[transition-state theory on optB88-vdW//r²SCAN+rVV10] pristine TiN(100), reaction Mo(PhEt)2 → C16H19Mo* + H* (by C-H scission, on the surface's metal atoms; Mo(PhEt)2 = bis(ethylbenzene)molybdenum), 1.16 nm² cell, gas at 10 Pa (remark: r2SCAN+rVV10 missed its lab check on sticking probabilities; a structure isn't fully relaxed; assumes that the H is carried off; crowded by its periodic images): log10(net TOF / s⁻¹) at 150 °C, without competing reactions = -0.4, log10(net TOF / s⁻¹) at 250 °C, without competing reactions = 0.1, log10(net TOF / s⁻¹) at 350 °C, without competing reactions = -0.2, log10(net TOF / s⁻¹) at 450 °C, without competing reactions = -0.4
[r²SCAN+rVV10] t-phase Hf0.5Zr0.5O2 (P42/nmc) with 6.25% La (cation-site basis) and 1.56% compensating O vacancies (O-site basis), clamped to the polar phase's (111) plane at +2% biaxial strain, in its own lowest orientation, one quasi-random Hf15Zr15La2O63 cell (remark: this method missed its lab check; the tetragonal cell is distorted, and is tetragonal only on average): film energy relative to the polar orthorhombic phase (Pca2_1) film = 6.7 meV per formula unit